Calculations on cubic ordered Ba0.5Sr0.5In0.5Ga0.5 in F-43m, No. 216 with DFT-r2SCAN yield a mean Bader charge (Ba) of 1.10 e, a mean Bader charge (Sr) of 1.30 e, a mean Bader charge (In) of -1.24 e and a mean Bader charge (Ga) of -1.16 e.

With r2SCAN+rVV10, we obtain for RbYScBr6 in P-31c a mean Bader charge (Rb) of 0.87 e, a mean Bader charge (Y) of 2.06 e, a mean Bader charge (Sc) of 1.59 e and a mean Bader charge (Br) of -0.75 e.

Calculations on monoclinic BiEuRa2O6 in C2/m, No. 12 with DFT-r2SCAN yield a mean Bader charge (Ra) of 1.62 e, a mean Bader charge (Eu) of 2.06 e, a mean Bader charge (Bi) of 2.57 e and a mean Bader charge (O) of -1.31 e.

With DFT-r2SCAN, we obtain for orthorhombic Pu2LiN3 in Immm, No. 71 a mean Bader charge (Li) of 0.89 e, a mean Bader charge (Pu) of 2.00 e and a mean Bader charge (N) of -1.63 e.